Simulation summary

Formula & Symmetry & System & Method & Remark & Result \\
\hline
monoclinic TaSi₅Ge₆ & C2 & - & PBEsol & - & lowest q = 0 optical phonon frequency ν_opt (minus sign if imaginary) 54.34 cm^-1 \\
wurtzite indium phosphide & - & under uniaxial strain of +1.6% in the [1-100] direction & SevenNet-l3i5 (machine-learned potential) & - & lowest q = 0 optical phonon frequency ν_opt (minus sign if imaginary) 66.04 cm^-1 \\
cubic HfCr₃N₄ & Pm-3m & - & PBEsol & not the ground state & lowest q = 0 optical phonon frequency ν_opt (minus sign if imaginary) 133.8 cm^-1 \\
rhombohedral silver antimony sulfide (AgSbS₂) & R3m & - & PBE & - & lowest q = 0 optical phonon frequency ν_opt (minus sign if imaginary) 20.09 cm^-1 \\
rhombohedral PbSc₂SnO₆ & R32 & - & MACE-MPA-0 (machine-learned potential) & - & lowest q = 0 optical phonon frequency ν_opt (minus sign if imaginary) -173.9 cm^-1 \\
germanium monosulfide (GeS) & - & free-standing 2D crystal & MS2 & - & lowest q = 0 optical phonon frequency ν_opt (minus sign if imaginary) 92.04 cm^-1 \\
orthorhombic PbGe₃O₈ & Cmmm & in the PbSn₃O₈ lattice & PBEsol & - & lowest q = 0 optical phonon frequency ν_opt (minus sign if imaginary) -115.2 cm^-1 \\
trigonal In₂NP & P3m1 & - & CHGNet 0.3.0 (machine-learned potential) & - & lowest q = 0 optical phonon frequency ν_opt (minus sign if imaginary) 30.21 cm^-1 \\
β-NaFeO2-type magnesium silicon nitride & - & +2.4% (010) biaxial strain, out-of-plane dimension fixed & PBEsol & - & lowest q = 0 optical phonon frequency ν_opt (minus sign if imaginary) 207.8 cm^-1; average ε∞ 4.497 \\
NaAgTe & P4/nmm & - & PET-OMAD-S (machine-learned potential) & - & lowest q = 0 optical phonon frequency ν_opt (minus sign if imaginary) 27.62 cm^-1 \\
cubic Sn₇C & P-43m & (001) in-plane biaxial strain of -3% & PBE & - & lowest q = 0 optical phonon frequency ν_opt (minus sign if imaginary) 32.35 cm^-1 \\
trigonal GaIn₂PAs₂ & P3m1 & - & PBEsol & - & lowest q = 0 optical phonon frequency ν_opt (minus sign if imaginary) 41.47 cm^-1 \\